Calculated properties

the gas-phase dissociation W(NtBu)2⁻ → W(NtBu) + NtBu⁻ was studied in ωB97M-V//ωB97X-D3(BJ) (remark: not checked against measurements), where its 0 K dissociation energy equals 6.24 eV.

Within PBE0-D3(BJ)//ωB97X-D3(BJ), the gas-phase dissociative ionization e⁻ + Al(OH)2 → Al(OH) + OH⁺ + 2 e⁻ (remark: not checked against measurements) is found to have a thermodynamic threshold energy at 0 K of 16.31 eV.

Within transition-state theory on HSE06-D3(BJ)//r²SCAN+rVV10, the reaction OH* + aniline → NHPh* + H2O on amorphous InGaZnO4 with 6.9 OH/nm² (1.16 nm² supercell, gas pressure 10 Pa) (remark: r2SCAN+rVV10 missed its lab check on sticking probabilities; one patch of a glass that a learned potential made; other bonds change too; the slab has a lower form) is found to have a log10 of net reaction events per site per second at 150 °C, disregarding competing reactions of 1.6, a log10 of net reaction events per site per second at 250 °C, disregarding competing reactions of 1.8, a log10 of net reaction events per site per second at 350 °C, disregarding competing reactions of 1.8 and a log10 of net reaction events per site per second at 450 °C, disregarding competing reactions of 1.8.

Within DD-r²SCAN, the Y_Si defect in β-Si3N4 in P63/m, hexagonal (spin magnetic moments of 1 and 0 μB in charge states -2 and -3, respectively, metastable in charge state -2) (remark: one charge is never the lowest (negative U); such values missed their lab check) is found to have a spectral width of the emission at T = 0 K (h⁺ capture, initial q = -3) of 0.61 eV.

A surface O atom (bonded to H and Al, and to Ta of the adsorbate; donating an H bond to O; 0.8 Å above the adsorbate-free surface's top heavy atom) beside intact adsorbed TaCl5 on (0001)-oriented α-Al2O3 with its surface hydroxylated to 15.3 bridging OH per nm² (θ = 0.73 nm⁻²) was studied in HSE06 ΔSCF on r²SCAN+rVV10 geometries (remark: its lab check passed, but had no case like this; a bond of the surface opens), where its E_B(O 1s) (adsorbate-free surface E_vac = 0, calibrated to one experimental line) equals 535.80 eV and its O 1s core-level shift with respect to the substrate line equals 1.65 eV.

Within ωB97M-V//ωB97X-D3(BJ), the gas-phase dissociation Ti(NEtMe)⁻ → Ti + NEtMe⁻ (remark: not checked against measurements; a ground state's spin is unsure) is found to have a 0 K dissociation energy of 2.85 eV.

The F_O-F_i complex in m-HfO2 (charge +1, spin 1/2, on the O site with 3 Hf at a mean 2.08 Å, about C1 symmetry, nucleus: Hf with 6 O at 2.04 to 2.22 Å and 2 F at 2.22 to 2.43 Å, 2.21 Å from the atom with the most spin) was studied in HSE06 (remark: a lower, rearranged state exists; the isotropic part lacks core polarization), where its hafnium-177 hyperfine interaction tensor eigenvalue closest to zero equals -6.86 MHz, its principal component of A(¹⁷⁷Hf) with the second-largest magnitude equals -9.38 MHz and its ¹⁷⁷Hf HFC principal value A_ii (greatest in magnitude) equals -10.0 MHz.

The vacancy-mediated Sc self-diffusion jump in Al1 Sc1 in Pm-3m, cubic (hop length 3.37 Å, hop vector (1, 0, 0) in units of the lattice vectors a, b, c) was studied in GGA-PBEsol (remark: not checked against measurements; may depend on the cell's size; the crystal distorts easily, so it may depend on the cell), where its saddle-point energy relative to the initial state equals 1.58 eV.

An O atom (bonded to 2 In and 1 Ga at 1.80 to 2.31 Å) in amorphous InGaZnO_x (In/Ga/Zn molar ratio 2/1/1) (pristine, quenched model 6) was studied in HSE06 on r²SCAN geometries (remark: such values missed their lab check; a learned potential made the glass), where its ¹⁷O C_Q equals 5.08 MHz.

The reaction Si-O + H2 → Si-H + H-O of one molecule with one Si-O bond in SiO2 glass (one bond selected for low E_TS, r = 1.62 Å, CN(attacked Si) = 4 O, CN(leaving O) = 2 Si, θ(Si–O–Si) = 132°) was studied in rev-vdW-DF2 on r²SCAN+rVV10 geometries (remark: not checked against measurements; a learned potential made the glass), where its reactant complex energy with respect to the isolated molecule and the empty glass equals -0.09 eV.

the reaction MoCl5(gas) + 5/2 HCOOH(gas) ⟶ Mo(solid) + 5/2 CO2(gas) + 5 HCl(gas) was studied in ωB97M(2) with measured sublimation enthalpies (remark: the same calculation in ωB97M-V missed its lab check), where its reaction enthalpy at 298 K equals -1.03 eV.

An O atom (bonded to 3 Si of the surface) of reacted O3 (split into 2 × O (on Si) and O (on Co and Si)) on uncovered (111) face of CoSi2 with a terminal silicon–cobalt–silicon trilayer (θ = 0.91 nm⁻²) was studied in PBEsol ΔSCF on r²SCAN+rVV10 geometries (remark: not checked against measurements; other products may be lower), where its core-level O 1s binding-energy shift (relative to O bonded to 2 O in gaseous O3, after adding the adsorbate-free surface's work function) equals -10.60 eV.

Within r²SCAN+rVV10, SiH2(NMe2)2 adsorbed on bare Si(100), with buckled dimers (p(2×2)) (coverage 0.85 per nm², intact) (remark: partly dissociated, with a bond stretched by over 18%) is found to have an E_def(surface) of 1.03 eV, an adsorbate deformation energy of 4.87 eV, an interaction energy of the deformed adsorbate and surface of -8.56 eV and a nonlocal correlation contribution to the adsorption energy (dispersion) of -0.58 eV.

Cleavage along a (111) plane doped with Si at Rh sites in Rh in Fm-3m, cubic (1 Si per 4 primitive in-plane unit cells (planar density 4.0 × 10¹⁴ cm⁻²), electrically neutral cell, fracture plane between layers initially 2.19 Å apart) was studied in PBEsol on rescaled r²SCAN geometries (remark: not checked against measurements), where its relaxed cleavage energy (sum over both faces) equals 4.60 J/m2.

SiH2N(C(CH3)(NCH(CH3)2))(CH(CH3)2)* decomposition to SiH2* and iPr-amd* on CoSi(100) with Co/Si termination (iPr-amd: N,N'-diisopropylacetamidinate) was studied in RPBE//rev-vdW-DF2 (remark: not checked against measurements), where its reaction energy for separately adsorbed reactants and products equals -0.51 eV.

The initial uptake of tricarbonyl(trimethylenemethane)ruthenium after the inhibitor butanal (100 Pa; a layer with a one-molecule gap in each cell wherever it stays) on bare Ru(0001) surface against a hydroxylated ZrO2(-111) surface of the monoclinic phase, with 4.5 bridging OH per nm² (p_precursor = 10 Pa) was studied in transition-state theory on r²SCAN+rVV10 (no better than guessing on published processes) (remark: this method missed its lab check on sticking probabilities; first steps on ideal surfaces, not a film's selectivity; the limits are for a further step that takes 1 s or no time; this approach missed its lab check on selectivity; uptake on Ru(0001) is rough; uptake on ZrO2 is rough), where its log10 uptake-rate ratio, Ru(0001) over ZrO2, at 150 °C (lower bound) equals 6.8, its log10 uptake-rate ratio, Ru(0001) over ZrO2, at 250 °C (lower bound) equals 4.8, its log10 uptake-rate ratio, Ru(0001) over ZrO2, at 350 °C (lower bound) equals 4.3, its upper bound of log_10(r_Ru(0001)/r_ZrO2), r = uptake rate, at 150 °C equals 11.2, its upper bound of log_10(r_Ru(0001)/r_ZrO2), r = uptake rate, at 250 °C equals 11.5 and its upper bound of log_10(r_Ru(0001)/r_ZrO2), r = uptake rate, at 350 °C equals 9.9.